Computed values

Calculations on monoclinic ZnCdAl2As2O2 in P2_1 with DFT (PBEsol) yield a V/N of 17.4 Å3/atom. With r²SCAN+SOC, we obtain for monoclinic IrMnTe4 in P2/m a magnetic moment of 0.51 μ_B/atom.